| formula | symmetry | theory | remark | net magnetic moment μ [μ_B/atom] |
|---|---|---|---|---|
| CsCu<sub>4</sub>Se<sub>3</sub> | P4/mmm, no. 123 | r²SCAN | - | 0.00 |
| Nb4VO12 | P1 | r²SCAN+U | the magnetic order is undecided | 0.06 |